- CsKNbVN4 (F-43m), 1 + 1 superlattice: SevenNet-0 (machine-learned potential) Voigt–Reuss–Hill shear modulus 23.19 GPa, aggregate Young's modulus Y (VRH) 64.94 GPa, elastic stiffness c11 124.6 GPa, elastic stiffness c12 100.7 GPa, elastic stiffness c44 36.06 GPa, frequency of the highest optical mode at Γ in the computed cell 961.4 cm⁻¹
- Hf3Zr3Ge2N (P31m), 1 + 1 superlattice: rev-vdW-DF2 density of electronic states g(E) within roughly 0.4 eV on either side of the Fermi level 0.808 states/eV per atom